{"formula": "NaICl2", "sg": "R-3m, rhombohedral", "case": "neutral v(Cl) defect, 28 atoms per supercell, pure elements as reference", "xc": "GGA-PBEsol", "defect formation enthalpy ΔH_f [eV]": 1.7}
{"formula": "CaZr2Zn6", "sg": "P6/mmm", "case": "neutral Zn vacancy, 27-atom cell, from the pure elements", "xc": "GGA-PBEsol", "remark": "doubtful: the cell's symmetry or starting geometry may have kept it from a lower structure", "defect formation enthalpy ΔH_f [eV]": 1.7}
{"formula": "V3Au2", "sg": "I4/mmm", "case": "neutral Au vacancy, 25-atom cell, Au-rich", "xc": "rVV10", "defect formation enthalpy ΔH_f [eV]": 1.5}
{"formula": "BaMgAgGa", "sg": "R3m, rhombohedral", "case": "neutral Mg(Ba) defect, 32 atoms per supercell, pure elements as reference", "xc": "HSE", "remark": "doubtful: it includes the strain energy of another functional's geometry", "defect formation enthalpy ΔH_f [eV]": 1.1}
{"formula": "Sr2HgPBi", "sg": "P2_1/m, monoclinic", "case": "neutral v(Sr) defect (3-fold site), 30 atoms per supercell, pure elements as reference", "xc": "AM05", "remark": "doubtful: it includes the strain energy of another functional's geometry", "defect formation enthalpy ΔH_f [eV]": 4.4}
{"formula": "Zr6PtPd", "sg": "Pm-3", "case": "neutral Pd-on-Zr antisite, 32-atom cell, from the pure elements", "xc": "r²SCAN", "defect formation enthalpy ΔH_f [eV]": -0.8}
{"formula": "Hf5Ga2C3", "sg": "C2/m", "case": "neutral Ga vacancy, 30-atom cell, from the pure elements", "xc": "r2SCAN+D3(BJ)", "remark": "doubtful: it includes the strain energy of another functional's geometry", "defect formation enthalpy ΔH_f [eV]": 3.1}
{"formula": "Ta2CN", "sg": "Cmc2_1, orthorhombic", "case": "neutral v(Ta) defect, 32 atoms per supercell, pure elements as reference", "xc": "r2SCAN-L", "remark": "doubtful: it includes the strain energy of another functional's geometry", "defect formation enthalpy ΔH_f [eV]": 3.8}